DFT results

bare Cu(111) vs. a-SiO₂ (4.1 OH/nm²), initial uptake of tetrakis(tert-butoxo)hafnium after the inhibitor bis(dimethylamino)dimethylsilane (100 Pa; a full layer wherever it stays), precursor at 10 Pa / transition-state theory on optB88-vdW//r2SCAN+rVV10 (no better than guessing on published processes) (remark: r2SCAN+rVV10 missed its lab check on sticking probabilities; first steps on ideal surfaces, not a film's selectivity; one patch of a glass that a learned potential made; the limits are for a further step that takes 1 s or no time; the slab has a lower form; this approach missed its lab check on selectivity; uptake on SiO2 may be too high) / lower limit of log10 r_uptake(Cu(111)) − log10 r_uptake(SiO₂) at 250 °C 9.0 / lower limit of log10 r_uptake(Cu(111)) − log10 r_uptake(SiO₂) at 350 °C 6.0 / upper limit of the common logarithm of the uptake rate on Cu(111) divided by that on SiO₂, 250 °C 12.0 / upper limit of the common logarithm of the uptake rate on Cu(111) divided by that on SiO₂, 350 °C 10.4